Within RPBE + harmonic transition-state theory on rescaled r2SCAN geometries and vibrations, interstitial phosphorus diffusion in RhSi (Pnma, #62) (kick-out configuration with P in place of Si at the energy minimum, transport along the fastest axis [010]) (remark: not checked against measurements; the lowest interstitial has a host atom off its site, which may take a high barrier to reach; in the undisturbed crystal it would dissolve less, bind to vacancies more strongly and perhaps move faster; one saddle of the network is mostly a move of host atoms, with an assumed prefactor; one hop wasn't confirmed by a DFT saddle, so a barrier may be higher; most of the impurity would be trapped at vacancies, so a measured diffusivity would be lower; reaching this path from the most stable site may cost more) is found to have a log₁₀ D (D in m²/s) at 100 °C of -18.6, a log₁₀ D (D in m²/s) at 400 °C of -13.6, a log₁₀ D (D in m²/s) at 800 °C of -11.4, an activation energy for diffusion from the Arrhenius slope at 400 °C of 0.81 eV and a log₁₀[D₀/(m² s⁻¹)] at 400 °C of -7.6.
An O atom (bonded to 1 In and 2 Ga; 2.96 Å from the defect) at interstitial H (charge -1; as a hydroxyl; nearest metals Ga at 2.4 Å, Ga at 2.8 Å, Zn at 2.8 Å, In at 2.9 Å and In at 3.1 Å) in a-InGaZnO (In:Ga:Zn = 2:3:1) was studied in HSE06 on r2SCAN geometries (remark: such values missed their lab check; a learned potential made the glass; it may ionize in a larger cell; metals trap two of the electrons, and in HSE06 such forms are almost never as stable as charge +1; includes a lasting rearrangement of the glass), where its C_Q(¹⁷O) equals 6.16 MHz.
Within r2SCAN+rVV10, P42/nmc-phase Hf0.5Zr0.5O2 whose cation sites are 6.25% La and whose anion sites are 3.12% H (zero pressure, one Hf15Zr15La2O62H2 SQS) is found to have an effective coordination of O atoms of 3.3, a d_mean(O), bond length of 2.151 Å, an effective coordination of H atoms of 2.8 and a d_mean(H), bond length of 2.120 Å.
a shorted capacitor of wurtzite Ga0.67Sc0.33N (0001) between C-ended TaC(111) electrodes (8 cation planes thick, ordered alloy with zigzag chains of the rarer cation, rock-salt TaC strained to fit the film, abrupt single-domain model) was studied in PBEsol on r2SCAN+rVV10 geometries (remark: the same calculation in r2SCAN+rVV10 missed its lab check; includes any change in the interface's bonding), where its change in electron barrier height on polarisation reversal (pointing away from the electrode minus towards it) equals -0.29 eV.
Within rev-vdW-DF2, the band of the symmetric Ir-N stretch of N bonded to two C and two Ir (mixed with the skeletal bend at Si bonded to three C and Ir; one mode per cell) at the reacting site before the step SiMe3* → SiMe2* + Me* (earlier: SiMe3(NMe2) dissociates at its bond to NMe2) on bare Ir(111) (1.0 nm² cell) (remark: not checked against measurements) is found to have an out-of-plane IR intensity per cell of 3.1 km/mol.
Within r2SCAN+rVV10, the reaction Si-H + HBr → Si-Br + H2 of one molecule with one Si-H bond in H12Si108 model of a-Si:H with 10% H (at a 1.5 Å bond chosen as representative, where the Si under attack has one H neighbor at 1.50 Å and three Si at 2.38, 2.39 and 2.41 Å, and the leaving H is bound to 1 Si) (remark: barely checked against measurements; a learned potential made the glass; probably about 0.2 eV too low, to judge by coupled cluster on molecules) is found to have an activation barrier ΔE‡ referenced to the molecule's most stable precursor state at the bond of 0.16 eV.
Within r2SCAN, an O atom (bonded to 2 In and 3 Zn; to 2 In and 2 Zn without the defect; 3.99 Å from the defect) at an O vacancy (charge 0; the missing O was bonded to 1 In, 1 Ga and 2 Zn; nearest metals Ga at 1.4 Å, Zn at 1.6 Å, Zn at 1.7 Å, In at 2.7 Å and Zn at 3.3 Å) in a-InGaZnO (In:Ga:Zn = 5:1:6) (remark: not checked against measurements; a learned potential made the glass; with the core hole its sign may differ) is found to have an initial-state O 1s core-level binding energy shift relative to the O average in the defect-free film of -0.10 eV and an initial-state oxygen 1s core-electron binding energy minus that of the same atom without the defect of 0.01 eV.
An O atom (in C4H10AlO4; bonded to H and O; accepting an H bond from O, donating an H bond to O) of the adsorbed product of the step O-AlMe(OiPr)* + O3 → O-AlMe(OCMe2-OOOH)* (earlier: AlMe2(OiPr) monomer binds at O-H and loses Me as CH4) on hydroxylated (0001) surface of α-Al2O3 with a bridging OH density of 15.3 nm⁻² (surface concentration Γ = 0.73 nm⁻²) was studied in r2SCAN ΔSCF on r2SCAN+rVV10 geometries (remark: not checked against measurements; the product may have lower forms), where its O 1s initial-state shift vs O bound to O in gaseous O3 equals -2.63 eV.